First-principles data

When NiBi4 (P4/nbm) is calculated with HISS+SOC, the DOS within ~0.2 eV of EF is 0.411 states/eV per atom.
As measured, MgNi2Sb (Fm-3m) has a = 6.05 Å (L2_1). We ran r²SCAN on MgNi2Sb (Fm-3m) and found that its cell parameter a is 6.111 Å, its density ρ is 7.667 g/cc, its mean NN distance is 2.646 Å and its min. internuclear distance is 2.646 Å.
When Si2C (I-4m2) is calculated with PBEsol, the DOS within ~0.4 eV of EF is 0.208 states/eV per atom.
When the (110) surface plane of CrRu2Zn (P4/mmm) (film thickness 8.1 Å) is calculated with MVS, the DOS within ~0.2 eV of EF is 0.917 states/eV per atom.